DFT results

According to HSE06 + one-dimensional multiphonon theory, a vacant phosphorus site in zinc-blende InP (net spin 0 μB at charge +3 and 1 μB at charge +2) (remark: one charge is never the lowest (negative U); from an extrapolated curve; other routes probably dominate; such values missed their lab check badly, and real capture can be far faster) has a direct nonradiative multiphonon electron capture cross section at T = 300 K, initial charge state +3 of 1e-14 cm², a direct nonradiative multiphonon electron capture cross section at T = 150 K, initial charge state +3 of 7.4e-16 cm², a direct nonradiative multiphonon electron capture cross section at T = 450 K, initial charge state +3 of 2.6e-14 cm², an electron capture coefficient Cn at 300 K by direct multiphonon capture, initial charge state +3 of 4.2e-07 cm³/s and an activation energy of the electron capture cross-section near 300 K, charge state +3 of 0.08 eV.

At the rev-vdW-DF2 level, NH3 on Si-terminated C54-TiSi2(111) (remark: this method missed its lab check on binding energies) shows a ΔG_ads (harmonic approximation, 200 °C, 10 Pa) of 0.50 eV, a ΔG_ads (harmonic approximation, 300 °C, 10 Pa) of 0.72 eV and a ΔG_ads (harmonic approximation, 400 °C, 10 Pa) of 0.95 eV.

According to DD-PBE0 on HSE06 geometries, a copper dopant on a silicon site in 4H-SiC (4H polytype, charge 0, spin 3/2, on the hexagonal site of Si, about C3v symmetry, nucleus: C with 3 Si at 1.86 to 1.87 Å and 1 Cu at 2.01 Å, 2.01 Å from the atom with the most spin, mean of 3 alike) has an isotropic HFCC for ¹³C of 17.1 MHz, an anisotropic ¹³C HFC A_aniso (A∥ = A_iso + 2A_aniso) of 11.2 MHz and a N↑ − N↓ in the atom's Voronoi cell of 0.393 electrons.

According to ωB97M-V//ωB97X-D3(BJ), O2CH⁻ formation from gaseous Pt(O2CH)2 by electron-induced ion-pair dissociation, leaving Pt(O2CH)⁺ (remark: not checked against measurements) has a thermodynamic threshold energy at 0 K of 9.70 eV.

At the r2SCAN+rVV10 level, TiO2 (rutile phase, 8-f.u. supercell, 1 Ti replaced with Si) ((101) film clamped to the lattice of IrO2, space group P-1) (remark: not checked against measurements) shows an average bond length at the Ti sites of 1.945 angstrom, a shortest nearest-neighbour bond length at Ti sites of 1.875 angstrom, an ECoN(Ti) of 5.8, a greatest distance of any Ti atom from its ideal site of 0.15 angstrom, an average bond length at the Si sites of 1.807 angstrom and a shortest nearest-neighbour bond length at Si sites of 1.779 angstrom.

At the DD-RSH-CAM level, magnesium in an interstitial position in zinc-blende GaP [F-43m] (remark: a lower state may be missing; this method missed its lab check) shows an upper limit of the stable charge-state range of 2 e and a lowest stable charge state of 0.00 e.

At the rev-vdW-DF2//PBE0-D3(BJ) level, the gas-phase reaction Al(Me-amd)(CH3)2 → Al(CH3)3 + CH3NCNCH3 (Me-amd: N,N'-dimethylacetamidinate) (remark: the same calculation in ωB97M-V missed its lab check on main-group barriers; the saddle lies below the separated products; a bond opens before this saddle, over an unknown barrier) shows a ΔH‡(298 K), single step of 225.3 kJ/mol.

According to r2SCAN ΔSCF on r2SCAN+rVV10 geometries, an F atom (bonded to Xe, and to Si of the surface) of intact adsorbed XeF2 on dried amorphous SiO2 substrate with exposed, strained silicon sites and 1.4 × 10¹⁴ free OH groups per cm² (coverage 0.69 per nm²) (remark: not checked against measurements; one small patch, and a learned potential made the glass; the surface is metastable, as it has a lower form; at best metastable, as a reacted form is lower) has a F 1s CLS in the initial-state approximation, relative to F bonded to Xe in isolated XeF2 molecules of 2.37 eV.

According to scalar-relativistic CCSD(T), a single gas-phase pair of neutral Na and Ag atoms (lowest electronic state found, head-on collision, by centre-of-mass energy) (remark: not checked against measurements) has a classical turning point at 1 eV of 1.852 angstrom, a classical turning point at 3 eV of 1.711 angstrom, a classical turning point at 10 eV of 1.481 angstrom, a classical turning point at 30 eV of 1.244 angstrom, a classical turning point at 100 eV of 0.977 angstrom and a classical turning point at 300 eV of 0.727 angstrom.

At the RPBE//r2SCAN+rVV10 level, a rearranged form of amorphous Al2O3 with OH, after replacing 5.4 OH per nm² by Br (1.11 nm² cell) (remark: a rebuilt layer, which a real surface needn't reach; one patch of a glass that a learned potential made) shows an E_vac(modified) − E_vac(unmodified), each relative to the potential deep in the slab of 2.66 eV.

At the ωB97M-V//ωB97X-D3(BJ) level, the gas-phase dissociative ionization e⁻ + Ti(SiH3)Cl3 → Ti(SiH3)Cl2⁺ (rearranged) + Cl + 2 e⁻ (remark: not checked against measurements; unsure, as CCSD(T) disagrees) shows a thermodynamic threshold energy at 0 K of 11.71 eV.

At the TASK level, Mg [I4/mmm] (remark: not checked against measurements; the lattice has imaginary phonons at 295 K in one or more functionals) shows a total Fermi surface area, summed over both spins of 31.9 Å⁻², an average Fermi velocity of 12.9 ×10⁵ m/s and a N(EF) of 0.368 states/(eV atom).